PtPdAgIn (Pmmm) | PBEsol | average DOS within approximately ±0.2 eV of the Fermi level: 0.208 states/eV per atom | average Fermi velocity: 6.093 10⁵ m/s | G$_H$: 63.02 GPa | Young's modulus (Voigt–Reuss–Hill average): 168.1 GPa | Hill-averaged Poisson ratio: 0.333 | speed of sound (longitudinal, polycrystalline): 4.339 km/s
NbZrTa$_2$N$_4$ (Pmm2) | optB88-vdW | average DOS within approximately ±0.2 eV of the Fermi level: 0.353 states/eV per atom
ScTiCuGa (P4mm) | r2SCAN | average DOS within approximately ±0.2 eV of the Fermi level: 0.882 states/eV per atom | average Fermi velocity: 1.886 10⁵ m/s | ħω_p (directional average): 2.838 eV | bare in-plane plasma frequency ω$_p$,ab: 3.132 eV | intraband plasma energy for polarisation parallel to the c axis: 2.130 eV | ρ × λ (directional average): 15.73 10⁻¹⁶ Ω m²
CSi2 (C2/m) | r2SCAN | average DOS within approximately ±0.2 eV of the Fermi level: 0.162 states/eV per atom
MoP (P6$_3$/mmc) | HISS | average DOS within approximately ±0.2 eV of the Fermi level: 0.289 states/eV per atom
BaMgAl$_3$ (I$\bar{4}$m2) | r2SCAN+rVV10 | average DOS within approximately ±0.2 eV of the Fermi level: 0.343 states/eV per atom
ScAgSn (F-43m) | rev-vdW-DF2 | average DOS within approximately ±0.2 eV of the Fermi level: 0.151 states/eV per atom | average Fermi velocity: 3.505 10⁵ m/s
ZnCuSn$_2$P$_3$Sb (P1) | HSE06 | average DOS within approximately ±0.2 eV of the Fermi level: 0.302 states/eV per atom
HfTiOS (P6$_3$mc) | HSEsol+SOC | average DOS within approximately ±0.2 eV of the Fermi level: 0.277 states/eV per atom
FeBi$_2$ (I4/mcm) | HISS | average DOS within approximately ±0.2 eV of the Fermi level: 0.406 states/eV per atom | degree of spin polarisation around E$_F$: 13.91 % | maximum spin magnetic moment on a single atom: 3.484 μ_B
Lu$_2$PdAg (P4/mmm), +0.5% strain applied along the [110] axis | LAK (remark: doubtful) | average DOS within approximately ±0.2 eV of the Fermi level: 0.521 states/eV per atom | average Fermi velocity: 7.192 10⁵ m/s
MoIr$_2$Al (P4/mmm), in the unit cell of MoNi$_2$Al | HSE06 | average DOS within approximately ±0.2 eV of the Fermi level: 0.240 states/eV per atom | average Fermi velocity: 8.447 10⁵ m/s
AlB2-type TaB2 (P6/mmm), -3% uniaxial strain along [11-20], other dimensions held | MS2 | average DOS within approximately ±0.2 eV of the Fermi level: 0.324 states/eV per atom | average Fermi velocity: 9.032 10⁵ m/s
Mo2Ge (I4/mmm) | rVV10 | average DOS within approximately ±0.2 eV of the Fermi level: 0.707 states/eV per atom | average Fermi velocity: 4.241 10⁵ m/s
Ca$_2$RhLiN (P4/mmm), in the unit cell of Ca$_2$RhAgN | PBEsol | average DOS within approximately ±0.2 eV of the Fermi level: 0.509 states/eV per atom | ħω_p (directional average): 4.128 eV | bare in-plane plasma frequency ω$_p$,ab: 2.678 eV | intraband plasma energy for polarisation parallel to the c axis: 6.064 eV | ρ × λ (directional average): 14.59 10⁻¹⁶ Ω m² | (ρλ)_ab: 31.32 10⁻¹⁶ Ω m²
YGaSi$_2$ (P4/mmm) | MS-B86bl | average DOS within approximately ±0.2 eV of the Fermi level: 0.367 states/eV per atom